Simulation summary

With r²SCAN+rVV10, we obtain for strontium hexafluorophosphate (space group No. 115) a 3p orbital population per P atom (occupied states) of 0.8, a centroid of the occupied P 3p PDOS (E_VBM = 0) of -5.26 eV, a 2p orbital population per F atom (occupied states) of 5.5 and a centroid of the occupied F 2p PDOS (E_VBM = 0) of -2.22 eV.
With r²SCAN + SOC, we obtain for LaGaSe2 (space group Pmc21) a valence-band spin splitting of 2 meV, a linear-in-k valence-band spin-splitting parameter of 0.08 eV Å and a spin splitting of the conduction band of 23 meV.
With r2SCAN meta-GGA, we obtain for Sc2Pd5Cu (space group Pbam) a volume-normalised absorption cross-section of a small spherical particle in water over 400–700 nm of 8.5 μm²/μm³ and a volume-normalised absorption cross-section of a small spherical particle in water over 700–1350 nm of 2.1 μm²/μm³.
Calculations on Sc2NiAg (space group No. 225) with r2SCAN meta-GGA yield a mean Sc Bader volume of 11.5 Å^3, a mean Ni Bader volume of 22.9 Å^3 and a mean Ag Bader volume of 25.3 Å^3.
Calculations on Ga5Bi (space group No. 65) with r2SCAN meta-GGA yield a real part ε_1 of the complex permittivity for 633 nm light of -40 and an imaginary permittivity ε″ at 633 nm of 25.
Calculations on K3CuS2 (space group No. 167) with r²SCAN+rVV10 shifted to the HSE06 gap yield an energy at which direct absorption first reaches 1 per micrometre of 4.12 eV, a calculated absorption onset relative to the band gap of 0.74 eV, an energy at which direct absorption first reaches 10 per micrometre of 4.50 eV, a direct optical absorption coefficient α at λ = 589 nm of 0.00 per μm and a limiting efficiency of a 0.5-micrometre-thick solar cell based on the direct absorption spectrum of 0.1 %.
With HSE06 hybrid DFT, we obtain for Cs2TlYCl6 (space group No. 14) a calculated minimum direct band gap of 5.30 eV, a calculated band-gap energy (incl. SOC) of 4.87 eV and a calculated direct gap E_g,dir with spin-orbit coupling included of 4.92 eV.
Calculations on KVF6 (space group R-3) with r2SCAN meta-GGA yield a calculated bandgap energy of 3.53 eV.
Calculations on RbAg2Hg2F7 (space group No. 71) with r2SCAN meta-GGA yield a nearest-neighbour Hg–F distance of 2.24 angstrom, a nearest-neighbour Ag–F distance of 2.36 angstrom and a nearest-neighbour Rb–F distance of 2.99 angstrom.
With r²SCAN shifted to the HSE06 gap, we obtain for NaCuZrSe2S (space group No. 63) a long-wavelength refractive index of 2.98, an ε_∞ of 8.89, a refractive index n (λ = 589 nm) of 3.39, an optical anisotropy Δn in the long-wavelength limit of 0.522, a Δn at 589 nm of 0.894 and an energy at which direct absorption first reaches 1 per micrometre of 1.17 eV.
With HSE06 hybrid DFT, we obtain for Li2AgLaCl6 (space group No. 146) a calculated minimum direct band gap of 5.51 eV, a calculated band-gap energy (incl. SOC) of 5.32 eV and a calculated direct gap E_g,dir with spin-orbit coupling included of 5.48 eV.
With r2SCAN meta-GGA, we obtain for ordered Hf0.5Zr2.5In (space group No. 55) a lightness in the CIE L*a*b* color space of 80, a redness (a*) of 0.00, a CIELAB b* of 2 and a C* (CIELAB color) of 2.
With r²SCAN+rVV10 shifted to the HSE06 gap, we obtain for BaSr2PbBr8 (space group No. 47) a n_a(589 nm) of 1.98, an index of refraction for b-polarized light (589 nm) of 1.99 and a refractive index n in the crystallographic c direction at λ = 589 nm of 1.98.
Calculations on Sc7Au3N2 (space group No. 65) with r2SCAN meta-GGA yield an elastic stiffness C11 of 193 GPa, an elastic stiffness C12 of 84.7 GPa, an elastic stiffness C13 of 95.1 GPa, an elastic stiffness C22 of 169 GPa, an elastic stiffness C23 of 97.5 GPa and an elastic stiffness C33 of 209 GPa.
With r²SCAN+U, we obtain for Ca2ZnMnO5 (space group No. 36) a bulk modulus divided by modulus of rigidity of 1.79, a longitudinal sound velocity of 6.30 km/s, a speed of sound (transverse waves) of 3.57 km/s, an average elastic wave velocity v_m of 3.97 km/s, a Debye characteristic temperature of 522 K and a lower limit of lattice thermal conductivity of 1.5 W/mK.
With r2SCAN meta-GGA, we obtain for SrNi2In3 (space group No. 63) a magnitude of C_Q(Ni) of 5.85 MHz and a maximum nickel nuclear quadrupole resonance (NQR) frequency of 2.93 MHz.
With r²SCAN+rVV10, we obtain for C14H14Br2NbO4 (space group No. 15) a cell volume per atom of 10.5 Å³ per atom.
Calculations on PdZnInGa (space group No. 8) with r2SCAN meta-GGA yield a 5p orbital population per In atom (occupied states) of 2.2, an E_F-referenced center of mass of the occupied In 5p partial DOS of -3.87 eV, a 4s orbital population per Ga atom (occupied states) of 1.3, an E_F-referenced center of mass of the occupied Ga 4s partial DOS of -6.35 eV, a 4p orbital population per Ga atom (occupied states) of 2.3 and an E_F-referenced center of mass of the occupied Ga 4p partial DOS of -3.58 eV.
Calculations on C10H12AgN3O6 (space group No. 2) with HSE06 hybrid DFT yield a calculated minimum direct band gap of 3.76 eV and a calculated band-gap energy (incl. SOC) of 3.70 eV.
Calculations on RaAl2Sb2O7 (space group No. 155) with r2SCAN meta-GGA yield a Bader partial charge averaged over Ra sites of 1.74 e, a Bader partial charge averaged over Al sites of 2.56 e, a Bader partial charge averaged over Sb sites of 1.86 e and a Bader partial charge averaged over O sites of -1.51 e.
With r2SCAN meta-GGA, we obtain for Eu6IO12 (space group No. 148) a 2p orbital population per O atom (occupied states) of 4.8 and an E_F-referenced center of mass of the occupied O 2p partial DOS of -3.48 eV.
Calculations on Cd2CP2O6Cl2·5H2O (space group No. 2) with r²SCAN+rVV10 yield a Bader partial charge averaged over Cd sites of 1.44 e, a Bader partial charge averaged over H sites of 0.64 e, a Bader partial charge averaged over C sites of -0.83 e, a Bader partial charge averaged over P sites of 3.68 e, a Bader partial charge averaged over O sites of -1.39 e and a Bader partial charge averaged over Cl sites of -0.22 e.
With r2SCAN meta-GGA, we obtain for Ti8Mo2Mn (space group C2/m) a N(E_F) of 1.05 per eV per atom.
With r2SCAN meta-GGA, we obtain for ZrRuAl3 (space group Pm-3m) a N(E_F) of 0.39 per eV per atom.
With r2SCAN meta-GGA, we obtain for Ta6PtSn (space group No. 200) a Drude plasma energy ħΩ_p of 2.94 eV, a v_F,rms of 2.18 ×10⁵ m/s, a λ × ρ_0 of 14.5 ×10⁻¹⁶ Ω m² and a degree of spin polarization of the current of -12 %.
Calculations on FrHgI3 (space group No. 12) with r²SCAN+rVV10 yield a nearest-neighbour Hg–I distance of 2.75 angstrom and a nearest-neighbour Fr–I distance of 3.94 angstrom.
Calculations on ScFeGeH (space group No. 129) with r2SCAN meta-GGA yield a Sc local moment of 0.04 μ_B, a Fe local moment of 2.73 μ_B and a Ge local moment of -0.05 μ_B.
Calculations on ZrMoO4 (space group No. 12) with r²SCAN+U yield a max. atomic-sphere spin moment m_s of 1.15 μ_B.
Calculations on AuSbS2 (space group R-3m) with r²SCAN+rVV10 yield a mean Au Bader volume of 32.5 Å^3, a mean Sb Bader volume of 20.2 Å^3 and a mean S Bader volume of 25.9 Å^3.
With r2SCAN meta-GGA, we obtain for NaCm2F9 (space group Cc) an enthalpy of formation of -3.39 eV/atom.
Calculations on EuCoTeO6 (space group P-31c) with r²SCAN+U yield an energy offset ΔE to the next same-spin valence band of 0.05 eV.
With r2SCAN meta-GGA, we obtain for TaPd5Ag2 (space group No. 139) a ρλ along the worst axis of 24.0 ×10⁻¹⁶ Ω m².